First-principles data

Sc2Ni2In, (100)-oriented slab, thickness ≈ 7 Å, indices referred to the ordered cell, Fe substituted for the outermost Ni
functional: DFT (PBEsol)
magnetization M: 0.37 μB per atom

ordered CdS0.5Se0.5 in Pmmn, (100) face, d_slab = 3.9 Å
functional: DFT-LDA
electron affinity: 4.61 eV